Computed values

When V8W(101) (space group #139) (5.7 Å film) is calculated with PBEsol+DMFT, the theoretical VBM–CBM gap is 0.00 eV.

We ran r2SCAN meta-GGA on Y2PtTe(11-20) (space group #166) (4.1 Å film) (remark: doubtful: the gap is so narrow that the bands may be crossed or inverted) and found that its theoretical VBM–CBM gap is 0.04 eV.

When the neutral Zn(Sb) defect (site 2 of 3) in Y2ZnSb4 (space group #115) (28-atom cell) is calculated with SG4, the density of states within about 0.4 eV of the Fermi energy is 0.332 states/eV per atom.

We ran PBEsol+DMFT on Ba2CuO4(001) (space group #139) (12.8 Å film) and found that its theoretical VBM–CBM gap is 0.00 eV.

We ran GGA-PBEsol on the S(N) defect in Zr6NO (space group #148) (1 in 4) and found that its ΔE_sub is 0.96 eV.

When ThIrSi3 (space group #107) is calculated with r²SCAN+D3(BJ)-ATM+SOC, the density of states within about 0.2 eV of the Fermi energy is 0.341 states/eV per atom.

We ran HSE06 hybrid DFT on Hf4C3N(110) (space group #123) (4.6 Å film) (remark: doubtful: it includes the strain energy of another functional's geometry) and found that its specific surface energy is 1.94 J m⁻².

When the Si(Al) defect (site 2 of 2) in Al4TiGeO10 (space group #38) (25% Si) is calculated with r2SCAN meta-GGA, the unit cell dimension a is 10.01 Å, the lattice parameter b is 3.517 Å, the unit-cell edge length c is 9.288 Å, the average of the 6 shortest interatomic distances from the doping site is 1.811 Å and the per-atom volume change ΔV/V0 is 2.144 %.

When Mg2Sc2Zr (space group Fmmm) is calculated with r2SCAN meta-GGA, the unit cell dimension a is 4.608 Å, the lattice parameter b is 4.624 Å, the unit-cell edge length c is 22.04 Å, the mass density is 3.249 g/cc, the mean nearest-neighbour (NN) spacing is 3.146 Å and the mean Zr–neighbor distance (12 nearest neighbors) is 3.214 Å.

When SrInP (space group #129) is calculated with optB88-vdW, the density of states within about 0.4 eV of the Fermi energy is 0.295 states/eV per atom.

We ran GW (G0W0@HSE06) on Ag2GeS3 (space group Cmc21) and found that its median optical transition energy E_med is 6.535 eV.

When TaMoSe3Te (space group Pmm2) is calculated with r²SCAN+rVV10, the density of states within about 0.4 eV of the Fermi energy is 0.571 states/eV per atom.

We ran r²SCAN+SOC on the neutral Au(Sc) defect (site 2 of 2) in ScAuGa (space group #187) (36-atom cell) and found that its density of states within about 0.4 eV of the Fermi energy is 0.435 states/eV per atom.

When the Er(Sr) defect (8-fold site) in SrHfO3 (space group #63) (25% Er) is calculated with HSE06 hybrid DFT (remark: doubtful: the cell isn't fully relaxed), the theoretical largest energy gap near the Fermi level is 0.921 eV, the theoretical HOMO-LUMO energy gap ΔEHL is 0.921 eV, the total magnetization of the cell is 2 μB and the largest single-site spin moment (m_max) is 2.010 μB. In experiments on undoped SrHfO3 (cubic perovskite, Pm-3m), the band gap is 6.1 eV.

When Co substituting for Pd in Pd2In3 (space group P-3m1) (1 in 12) is calculated with r2SCAN meta-GGA, the unit cell dimension a is 4.539 Å, the unit-cell edge length c is 5.536 Å, the average of the 11 shortest interatomic distances from the doping site is 2.828 Å and the per-atom volume change ΔV/V0 is -1.065 %.

When Fr2SnI4(100) (space group #139) (12.3 Å film) is calculated with HISS, the theoretical VBM–CBM gap is 2.11 eV.

When BaBiSb (space group #15) is calculated with rev-vdW-DF2 (remark: doubtful: it includes the strain energy of another functional's geometry), the mixing energy relative to BaBi2 and BaSb2 in the Fd-3m structure is 3.820 meV atom⁻¹.

We ran MACE-MPA-0 (machine-learned potential) on CaZnSiGeN4 (space group #82) and found that its stiffness matrix element C44 is 112.0 GPa, its frequency of the highest optical mode at Γ in the computed cell is 792.7 cm⁻¹, its mixing energy relative to CaZnSi2N4 and CaZnGe2N4 in the I-4 structure is 17.74 meV atom⁻¹, its VRH Poisson's ratio is 0.310, its polycrystalline longitudinal sound velocity is 7.303 km s⁻¹ and its polycrystalline shear wave velocity is 3.829 km s⁻¹.

We ran MACE-MPA-0 (machine-learned potential) on ordered Ta0.5Nb0.5P(010) (space group #7) (14.1 Å film) and found that its specific surface energy is 2.00 J m⁻².

When the Au(Co) defect in Ni2In-type MnCoGe (1 in 12) is calculated with r2SCAN meta-GGA, the unit cell dimension a is 4.094 Å, the unit-cell edge length c is 5.401 Å, the average of the 11 shortest interatomic distances from the doping site is 2.721 Å and the per-atom volume change ΔV/V0 is 2.592 %.

When Nb5Ru3(110) (space group #123) (6.7 Å film) is calculated with r²SCAN+SOC, the density of states within about 0.2 eV of the Fermi energy is 0.935 states/eV per atom.

We ran rMGGAC on Ga2Te5(101) (space group #87) (20.6 Å film) and found that its conduction band minimum below the vacuum level is 3.95 eV.

When PtCu8(001) (space group #139) (5.4 Å film) is calculated with GGA-PBEsol (remark: doubtful), the vacuum work function is 4.83 eV.

When the Co(Pd) defect (site 1 of 4) in VPd9Al2 (space group #123) (1 in 36) is calculated with r2SCAN meta-GGA, the ΔE_sub is 0.31 eV.